Calculated properties

DFT (r2SCAN) gives Fe₂TcIn [P4/nmm, No. 129] a volume of 15 Å³ per atom.

r2SCAN+rVV10 gives Li2VF6 [R-3] a density of 3.22 g/cm³, an energy above competing phases of 52 meV/atom and a cohesive energy of 4.68 eV/atom.

DFT (r2SCAN) gives the MgSc₂Ga₂O₇ (202̄1) surface [P6₃mc, No. 186] a surface energy of 1.3 J/m².

DFT (r2SCAN) predicts that Mn₅Rh₄Au₄Sn [Cmmm, No. 65] has a bulk modulus of 155 GPa.

DFT (r2SCAN) predicts that Cu₇Si₆O₁₈ [R3, No. 146] has a formation energy of -1.9 eV per atom.

r2SCAN+rVV10 predicts that thallium bismuth telluride [R3̄m, No. 166] (no spin) has a volume of 35 Å³ per atom.

r2SCAN+U, without spin-orbit coupling, over all directions gives Ba₄Mn₄MoO₃(PO₄)(P₂O₇)₃ [P1, No. 1] (remark: or more) a mean electron effective mass of 50.00 electron masses.

DFT (r2SCAN) gives La₂AlO₃N [I4mm, No. 107] a formation energy of -3.0 eV per atom.

DFT (r2SCAN) gives MgCu4Sn-type NdMgNi₄ (elements: metals) an energy of the cheapest swap of two unlike atoms of 0.89 eV.

r2SCAN+rVV10 predicts that InMo₃Te₃ [P6₃/m, No. 176] has a bulk modulus of 43 GPa.

DFT (r2SCAN) gives the Zr₅Sn₃O (101̄2) surface [P6₃/mcm, No. 193] a work function of 3.9 eV.

hybrid DFT (HSE06) predicts that ZnHfN₂ [P3m1, No. 156] has a volume of 12 Å³ per atom.

DFT (r2SCAN) predicts that Mg₁₀Cu₉Si₂ [Fmm2, No. 42] has a net magnetic moment of 0.0 μB per atom.

DFT (r2SCAN) gives Ti₃TaNi₁₂ [P6̄m2, No. 187] a root-mean-square Fermi velocity of 2.81 10⁵ m/s, a plasma frequency along a of 1.81 eV, a plasma frequency along b of 1.81 eV and a plasma frequency along c of 2.64 eV.

DFT (r2SCAN) predicts that tin niobate [P3, No. 143] has a net magnetic moment of 0.0 μB per atom.

DFT (r2SCAN) predicts that LiBaLaTeO6 [R3] has a volume of 13 Å³ per atom.